According to r²SCAN+rVV10, an unsupported (-111) nanosheet comprising 6 cationic layers of m-ZrO$_2$ (P21/c) (with 2 H2O taken up on each face, doped with 1 Ge for Zr per 44 Å² cell, dopants in the outermost cation layer) (remark: not checked against measurements) has an E$_{sol}$ (from rutile GeO$_2$, releasing m-ZrO$_2$) of 0.479 eV per Ge.
At the GGA-PBEsol level, polar o-ZrO$_2$ with 6.25% of the cations replaced by Ba and 3.12% of the O sites left vacant as compensation (biaxially strained (+2%) (111) film, single Zr$_{30}$Ba$_2$O$_{62}$ SQS, coherent polarization reversal, O-crossing path through Pbcm (cation planes traversed)) (remark: the same calculation in r2SCAN+rVV10 missed its lab check; the polar phase is strongly distorted; real films switch at far lower fields) shows a forward intrinsic coercive field (maximum-slope estimate from the switching path) of 14.4 MV/cm and an intrinsic coercive field for backward switching, from the steepest slope of the energy path of 13.7 MV/cm.
According to rev-vdW-DF2, CH$_2$CH$_2$OH on PF$_3$/Ir(111) at a precoverage of 2.9 PF$_3$/nm² (supercell area of 1.03 nm²) has a nearest surface Ir distance from adsorbate C of 2.12 Å, a nearest surface Ir distance from adsorbate O of 2.24 Å, a r(C–H) within the adsorbate of 1.10 Å, an adsorbate C–C bond length of 1.51 Å, a r(C–O) within the adsorbate of 1.47 Å and a r(O–H) within the adsorbate of 0.98 Å.
According to RPBE//rev-vdW-DF2, SiH$_3$CH$_3$* on acac-precovered NiSi(111) (mixed Ni–Si termination, 1.9 acac ligands/nm²) (1.54 nm² cell, acac: acetylacetonate) (remark: the same calculation in rev-vdW-DF2 missed its lab check on clean surfaces; the clean surface's cell may differ in width) has a change in E$_{ads}$ with respect to the pristine surface (positive = less strongly bound) of 0.16 eV.
According to rev-vdW-DF2, the reaction SiH2I2* → SiHI2* + H* on Si-terminated MnP-type RhSi(011) (axes b < a < c) precovered with 4.4 CH2CHCH2 per nm² (supercell area of 1.58 nm²) (remark: this method missed its lab check on clean surfaces' barriers; the barrier may be too low, as DFT didn't follow the whole path) has a barrier height from the adsorbed reactant to the transition state of 1.17 eV and a transition-state energy referenced to the vapour-phase reactant of 0.69 eV.
At the optB88-vdW//rev-vdW-DF2 level, the dissociation of adsorbed SiH$_3$SiH$_2$ into adsorbed SiH$_3$ and SiH$_2$ on the Si-terminated Mo$_3$Si(110) surface precovered with 14.8 silicon atoms per nm² (supercell area of 1.35 nm²) (remark: the same calculation in rev-vdW-DF2 missed its lab check on clean surfaces' barriers; the layer has a lower arrangement that the search missed) shows a barrier height from the adsorbed reactant to the transition state of 1.11 eV and a ΔE$_{TS}$ relative to the clean surface (gas-phase reference for both) of 1.67 eV.
According to RPBE//rev-vdW-DF2, the reaction CH3C(C)CH* → CH3CCH* + C* on Al/Ru-terminated RuAl(110) (remark: not checked against measurements) has a surface reaction energy ΔE, each adsorbate in its own cell of -0.51 eV.
According to r²SCAN, O GB diffusion, Σ13 (510)[001] symmetric tilt boundary in bcc W (remark: this method missed its lab check) has a diffusion activation energy along [001], including any defect formation of 0.86 eV, a diffusion activation energy along [1-50], including any defect formation of 3.50 eV, a change in diffusion activation energy from bulk to boundary (direction of lowest activation energy) of 0.69 eV and an activation energy in the easiest direction minus the bulk value, plus the segregation energy of -2.75 eV.
According to r²SCAN+rVV10 on r²SCAN geometries, decohesion at a (100) layer of aluminum atoms substituting for copper in Cu (Fm-3m) (3.92 Al atoms/nm² (1 per 4 primitive surface cells), charge-neutral supercell, cleaved between atomic layers 1.79 Å apart) (remark: not checked against measurements) has an ideal work of separation to form two relaxed surfaces of 3.97 J/m^2.
At the r²SCAN level, an O atom (bonded to 2 In and 2 Zn; 2.98 Å from the defect) at interstitial H (charge -1; as H on metal; nearest metals In at 1.9 Å, Zn at 2.0 Å, In at 2.2 Å, In at 3.2 Å and In at 3.2 Å) in amorphous InZnO_x (In/Zn = 1/2) (remark: not checked against measurements; a learned potential made the glass; usually not the lowest form at this charge; without the cell's charged background, about 0.2 eV higher per unit of positive charge; with the core hole its sign may differ) shows an initial-state chemical shift of the O 1s binding energy from its mean in the defect-free film of 0.34 eV and an initial-state chemical shift of the O 1s XPS binding energy from the same atom's defect-free value of 0.02 eV.
At the r²SCAN+rVV10 level, one NH3 molecule in amorphous-phase GeS$_2$ (guest at the saddle point, in the migration bottleneck of one glass model, centred 2.59 Å from the nearest atom before gas insertion, tightest contact H to S 2.41 Å) (remark: a learned potential made the glass; one of the path's saddles is unconfirmed, so the barrier may be too low; a lower path may be missing) shows a guest harm. vib. freq. (highest, glass fixed) of 3580 cm⁻¹, an ω$_{harm}$ of the guest (2nd highest mode, fixed host) of 3550 cm⁻¹, a 3rd highest guest harmonic frequency in the frozen-host approximation of 3430 cm⁻¹, a 4th highest guest harmonic frequency in the frozen-host approximation of 1630 cm⁻¹, a 5th highest guest harmonic frequency in the frozen-host approximation of 1610 cm⁻¹ and a 6th highest guest harmonic frequency in the frozen-host approximation of 1010 cm⁻¹.
At the GGA-PBEsol level, the band of the torsion of CH3 bonded to C (3 modes per cell) at the reacting site after the step SiH3(NiPr2) → SiH3* + NiPr2* on bare Mo(110) (1.1 nm² cell) (remark: not checked against measurements; the product may have lower forms) shows an out-of-plane IR intensity per cell of 0.1 km/mol.
At the LAK on r²SCAN geometries level, an O atom (bonded to 3 Ga; 2.83 Å from the defect) at an O vacancy holding one H (charge +1; as H on metal; the missing O was bonded to 3 Ga; nearest metals Ga at 1.8 Å, Ga at 2.2 Å, Ga at 2.3 Å, Ga at 3.1 Å and Ga at 3.6 Å) in amorphous Ga2O3 (remark: such values missed their lab check; a learned potential made the glass) shows a ¹⁷O quadrupolar coupling constant C_Q of 4.92 MHz.
According to rev-vdW-DF2 with HSE06 band edges, a substitutional vanadium impurity at the Al site in InAl$_3$P$_4$ (P-43m) (atomically ordered alloy, each species in equilibrium with its pure elemental phase) (remark: not checked against measurements) has a formation energy ΔE$_f$ with the Fermi level at the center of the bandgap of 1.66 eV and a thermodynamically stable charge state at E$_F$ = E$_{VBM}$ + E$_g$/2 of 0.00 e.
According to PBEsol ΔSCF on r²SCAN+rVV10 geometries, a surface O atom (bonded to Si, and to Ga of the adsorbate; 0.3 Å below the adsorbate-free surface's top heavy atom) beside the adsorbed product of the step O-Ga(NMe2)2* + H → O-Ga(NMe2)* + HNMe2 (earlier: Ga(NMe2)3 monomer binds at O-H and loses NMe2 as HNMe2) on α-cristobalite SiO2(101) with 4.9 single silanols per nm² (coverage 0.61 per nm²) (remark: its lab check passed, but had no case like this; the product may have lower forms) has an O 1s binding energy (referenced to the vacuum level of the adsorbate-free surface, calibrated to one measured line) of 536.53 eV and an O 1s core-level shift with respect to the substrate line of -1.41 eV.
According to HSE06, As on N's site next to Be on Ga's site in wurtzite GaN (P63mc) (charge 0, spin 1/2, about Cs symmetry, nucleus: Ga with 4 N at 1.94 to 1.95 Å, 4.77 Å from the atom with the most spin, mean of 2 alike) has a spin density integrated over the atom's Voronoi cell of 0.008 electrons, a s-orbital spin population in the atom's PAW sphere of 0.002 electrons, a site-projected net spin of p character (PAW sphere) of 0.006 electrons and a d-orbital spin population in the atom's PAW sphere of 0.003 electrons.
According to PBEsol ΔSCF on r²SCAN+rVV10 geometries, a surface Ti atom (bonded to 5 N, and to N of the adsorbate; 0.2 Å above the adsorbate-free surface's top heavy atom) beside the adsorbed product of the step SiH3(NiPr2) → SiH3* + NiPr2* on bare TiN(100) (coverage 0.86 per nm²) (remark: its lab check passed, but had no case like this; its calibration, in a metal, may not carry over; the product may have lower forms) has a Ti 2p3/2 binding energy (referenced to the Fermi level, calibrated to one measured line) of 455.23 eV.
At the r²SCAN level, the Ti-H pair (Ti on Ru's site and interstitial H) in Ru (P63/mmc) (96-site supercell, 3.29 Å apart, sharing 3 host neighbours, H beside 6 Ru) shows a minimum H-Ru distance of 1.92 Å.
According to r²SCAN, a Zn atom (bonded to 4 O; 2.66 Å from the defect) at interstitial H (charge -1; as H on metal; nearest metals In at 1.9 Å, In at 2.0 Å, Zn at 2.7 Å, In at 3.2 Å and In at 3.4 Å) in amorphous InZnO_x (In/Zn = 5/1) (remark: not checked against measurements; a learned potential made the glass; usually not the lowest form at this charge; without the cell's charged background, about 0.2 eV higher per unit of positive charge; with the core hole its sign may differ) has an initial-state chemical shift of the Zn 1s binding energy from its mean in the defect-free film of 0.52 eV and an initial-state chemical shift of the Zn 1s XPS binding energy from the same atom's defect-free value of 0.08 eV.
At the HSE06-D3(BJ)//r²SCAN+rVV10 level, the etch step (*O)Si(OH)3 + H2O(g) → *OH + Si(OH)4(g) (H2O breaking the last Si-O back bond, with a neighbouring group of the surface as the proton's relay; once the site has reacted with 2 H2O) on amorphous Si$_2$N$_2$O surface bearing 1.7 NH$_2$ groups, 3.4 OH groups and 3.4 NH groups per square nanometer (surface Si with pre-reaction bonds to O of 1.62, 1.62, 1.63 and 1.63 Å, of which the 1.62 Å one breaks, lateral cell area 1.18 nm²) (remark: r2SCAN+rVV10 missed its lab check on barriers; its edge-sharing tetrahedra may be unusually reactive; one patch of a glass that a learned potential made; one site of one small amorphous model; the surface is metastable, as it has a lower form) shows a ΔE‡ relative to the adsorbed reactants of 1.47 eV, a transition state energy E$_{TS}$ referenced to the free reactants of 0.98 eV, an E(TS) − E(adsorbed products) of 1.13 eV and an overall reaction barrier, taken as the greatest climb from any state to a later one on the energy profile including desorption of 1.54 eV.
According to HSE06 (relaxed in HSE06), hydrogen interstitial defect in amorphous In-Ga-Sn oxide of metal composition In:Ga:Sn = 4:1:1 (site mean, E$_F$ set to the CBM, μ = ½E(H$_2$)) (remark: a learned potential made the glass; not checked against measurements; some of its traps are shallow in r2SCAN, and may ionise in a larger cell) has an E^f (q = -1) of 0.79 eV.
At the DD-PBE0 on HSE06 geometries level, vanadium (V, which isn't a vacancy) on C's site in C (Fd-3m) (charge -1, spin 1, about Td symmetry, nucleus: V with 12 C at 1.82 to 2.57 Å, part of the defect and with the most spin) (remark: transition-metal guests' couplings missed their lab check; the orbital term is left out, and may be large) shows a dipolar ⁵¹V hyperfine coupling T (A∥ = a$_{iso}$ + 2T) of 0.00 MHz.
At the r²SCAN on HSE06 geometries level, the Na-Na pair (Na$_\text{Mg}$–Na$_\text{Mg}$) in periclase (MgO) (charge 0, spin 1, about D2h symmetry, nucleus: Mg with 6 O at 2.03 to 2.12 Å, 2.05 Å from the atom with the most spin, mean of 4 alike) (remark: HSE06, which gave the structure, may spread the hole too far) shows an e²qQ/h for ²⁵Mg of -3.27 MHz and a spin density integrated over the atom's Voronoi cell of -0.002 electrons.
According to r²SCAN with semicore states, a Ga atom (bonded to 4 O at 1.81 to 1.87 Å) (the 2nd highest in coupling of 3 such) in amorphous GaZnO_x (Ga/Zn = 2/1) (defect-free quenched configuration #3) (remark: such values missed their lab check; a learned potential made the glass) has a quadrupole interaction constant C_Q of the ⁷¹Ga nucleus of 16.3 MHz.